Simulation summary

According to DFT-r2SCAN, MgTiIn$_{2}$ in #123 has a unscreened plasma energy of free electrons of 3.00 eV, a least unscreened plasma energy over polarisations of 2.45 eV, a lowest plasmon of 12.92 eV, a sunlight absorbed by an opaque piece of 44 %, a daylight through a 10 nm film of 17 % and a width of hyperbolic range of 0.07 eV.

According to DFT-r2SCAN, CeIr$_{5}$ in #191 has a unscreened plasma energy of free electrons of 4.62 eV, a least unscreened plasma energy over polarisations of 4.13 eV, a lowest plasmon of 10.52 eV, a plasmonic quality −ε1/ε2 at 633 nm of 0.67, a sunlight absorbed by an opaque piece of 28 % and a daylight through a 10 nm film of 17 %.

According to DFT-r2SCAN, Ba$_{2}$Zn$_{3}$Al$_{4}$Si in #115 has a unscreened plasma energy of free electrons of 3.70 eV, a least unscreened plasma energy over polarisations of 2.47 eV, a lowest plasmon of 11.71 eV, a sunlight absorbed by an opaque piece of 40 %, a daylight through a 10 nm film of 20 % and a width of hyperbolic range of 0.00 eV.

At the DFT-r2SCAN level, Mg5Rh4Cu in P4/mmm shows a unscreened plasma energy of free electrons of 5.69 eV, a least unscreened plasma energy over polarisations of 5.51 eV, a lowest plasmon of 15.08 eV, a plasmonic quality −ε1/ε2 at 633 nm of 0.60, a sunlight absorbed by an opaque piece of 31 % and a daylight through a 10 nm film of 30 %.

At the DFT-r2SCAN level, Sr2PdGe2 in C2/m shows a unscreened plasma energy of free electrons of 2.73 eV, a least unscreened plasma energy over polarisations of 1.17 eV, a lowest plasmon of 12.36 eV, a sunlight absorbed by an opaque piece of 53 %, a daylight through a 10 nm film of 36 % and a width of hyperbolic range of 0.41 eV.

According to DFT-r2SCAN, PrScGe in #139 has a unscreened plasma energy of free electrons of 2.18 eV, a least unscreened plasma energy over polarisations of 1.49 eV, a lowest plasmon of 13.92 eV, a sunlight absorbed by an opaque piece of 54 %, a daylight through a 10 nm film of 29 % and a width of hyperbolic range of 0.00 eV.

According to DFT-r2SCAN, CaV$_{2}$Ru$_{3}$ in #123 has a unscreened plasma energy of free electrons of 2.95 eV, a least unscreened plasma energy over polarisations of 2.52 eV, a lowest plasmon of 10.95 eV, a sunlight absorbed by an opaque piece of 38 %, a daylight through a 10 nm film of 10 % and a width of hyperbolic range of 0.00 eV.

According to DFT-r2SCAN, HfZr$_{2}$Cu$_{3}$Al$_{3}$ in #38 has a unscreened plasma energy of free electrons of 1.97 eV, a least unscreened plasma energy over polarisations of 1.88 eV, a lowest plasmon of 15.75 eV, a sunlight absorbed by an opaque piece of 42 %, a daylight through a 10 nm film of 20 % and a width of hyperbolic range of 0.00 eV.

At the DFT-r2SCAN level, MgNi$_{2}$IrC in #123 shows a unscreened plasma energy of free electrons of 3.71 eV, a least unscreened plasma energy over polarisations of 3.55 eV, a lowest plasmon of 16.29 eV, a sunlight absorbed by an opaque piece of 48 %, a daylight through a 10 nm film of 29 % and a width of hyperbolic range of 0.00 eV.

At the DFT-r2SCAN level, Sc$_{5}$Ru$_{4}$Ir in #123 shows a unscreened plasma energy of free electrons of 6.67 eV, a least unscreened plasma energy over polarisations of 6.31 eV, a lowest plasmon of 11.39 eV, a sunlight absorbed by an opaque piece of 39 %, a daylight through a 10 nm film of 37 % and a width of hyperbolic range of 0.00 eV.

At the DFT-r2SCAN level, Sr3LaMg4 in P4/mmm shows a unscreened plasma energy of free electrons of 3.15 eV, a least unscreened plasma energy over polarisations of 2.35 eV, a lowest plasmon of 9.53 eV, a plasmonic quality −ε1/ε2 at 633 nm of 0.40, a sunlight absorbed by an opaque piece of 38 % and a daylight through a 10 nm film of 37 %.

According to DFT-r2SCAN, MgAu$_{5}$ in #12 has a unscreened plasma energy of free electrons of 7.56 eV, a least unscreened plasma energy over polarisations of 7.39 eV, a plasmonic quality −ε1/ε2 at 633 nm of 2.5, a sunlight absorbed by an opaque piece of 23 %, a daylight through a 10 nm film of 50 % and a width of hyperbolic range of 0.00 eV.

At the DFT-r2SCAN level, Ba$_{2}$CuAu$_{6}$In in #12 shows a unscreened plasma energy of free electrons of 3.66 eV, a least unscreened plasma energy over polarisations of 2.49 eV, a lowest plasmon of 7.83 eV, a plasmonic quality −ε1/ε2 at 633 nm of 0.47, a sunlight absorbed by an opaque piece of 40 % and a daylight through a 10 nm film of 35 %.

According to DFT-r2SCAN, La$_{3}$Pd$_{4}$Ge$_{2}$Si$_{2}$ in #71 has a unscreened plasma energy of free electrons of 3.39 eV, a least unscreened plasma energy over polarisations of 2.71 eV, a lowest plasmon of 13.22 eV, a plasmonic quality −ε1/ε2 at 633 nm of 0.04, a sunlight absorbed by an opaque piece of 47 % and a daylight through a 10 nm film of 44 %.

At the DFT-r2SCAN level, TiTa4W in C2/m shows a unscreened plasma energy of free electrons of 5.27 eV, a least unscreened plasma energy over polarisations of 5.00 eV, a lowest plasmon of 21.68 eV, a plasmonic quality −ε1/ε2 at 633 nm of 0.22, a sunlight absorbed by an opaque piece of 35 % and a daylight through a 10 nm film of 32 %.

According to DFT-r2SCAN, CaPtSb in #187 has a unscreened plasma energy of free electrons of 5.11 eV, a least unscreened plasma energy over polarisations of 4.45 eV, a lowest plasmon of 13.88 eV, an interband onset of 0.63 eV, a sunlight absorbed by an opaque piece of 48 % and a daylight through a 10 nm film of 44 %.